First-principles data

Al3P2N (space group Cmc21) / optB88-vdW (remark: doubtful: it includes the strain energy of another functional's geometry) / mixing enthalpy with respect to P63mc AlN and P63mc AlP 114.6 meV/atom